With LDA (VWN), we obtain for Re1 S4 Sn1 (No. 156) (at 1.5 GPa) a calculated band gap of 0.0 eV.